r²SCAN run on Be9Sc2N8 in P63/mmc finished: volume = 7.8 Å³/atom
r²SCAN+U run on SrMn4(PO4)6 in R-3 finished: volume = 11.8 Å³/atom
r²SCAN run on tetragonal Zr2MoCN2 in I4/mmm, tetragonal finished: volume = 11.6 Å³/atom
HSE06 run on CeThO4 in I41/amd finished: volume = 13.8 Å³/atom
r²SCAN run on tetragonal BaZrTi5O3N5 in I4/mmm, tetragonal finished: volume = 11.6 Å³/atom
r²SCAN run on Ba2Sr3O(O2)4 in C2 finished: volume = 15.7 Å³/atom
r²SCAN run on hexagonal Re7CN2 in P63/mmc, hexagonal finished: volume = 11.8 Å³/atom
r²SCAN run on tetragonal MoGeSi in I4mm, tetragonal finished: volume = 14.2 Å³/atom
HSE06 run on monoclinic Ba12Sr4Ca7Mo8O45(BO3) in Cm, monoclinic finished: volume = 14.5 Å³/atom
r²SCAN+rVV10 run on orthorhombic Cd(OH)F (cadmium hydroxyfluoride) in Pnma, orthorhombic finished: volume = 11.7 Å³/atom
r²SCAN run on tetragonal SrBeF4 (strontium fluoroberyllate) in I41/amd, tetragonal finished: volume = 13.7 Å³/atom
r²SCAN+U run on monoclinic Li2ZnFe2(AsO3)2(OH)2 in C2/m, monoclinic finished: volume = 12.1 Å³/atom
r²SCAN run on LiAg24Sr7F48 in Cmm2 finished: volume = 16.7 Å³/atom
r²SCAN run on hexagonal Hf2ZrIn2N2 in P63/mmc, hexagonal, ISPIN = 1 finished: volume = 16.6 Å³/atom
r²SCAN run on orthorhombic Co2Pt3Ga in Immm, orthorhombic finished: volume = 13.8 Å³/atom
r²SCAN+rVV10 run on tetragonal K4PtSn9 in I4mm, tetragonal finished: volume = 37.0 Å³/atom
r²SCAN run on hexagonal HfGe in P63/mmc, hexagonal finished: volume = 20.3 Å³/atom
r²SCAN+D4 run on trigonal KLa7Pt2Rh2Te6 in P-3m1, trigonal finished: volume = 30.7 Å³/atom
r²SCAN run on Sc2ZrTi2C4 in C2/m finished: volume = 13.2 Å³/atom
r²SCAN run on orthorhombic CoAl3 in Pnma, orthorhombic finished: volume = 14.0 Å³/atom
PBEsol run on orthorhombic Sc2NiRu2Si in Cmcm, orthorhombic finished: volume = 14.8 Å³/atom
r²SCAN run on Na3Ge5TaO14 in P321 finished: volume = 12.9 Å³/atom
r²SCAN run on CaMgHf2O6 in R-3 finished: volume = 12.5 Å³/atom
HSE06+D3 run on orthorhombic CuBTe2 in Pna21, orthorhombic finished: volume = 20.7 Å³/atom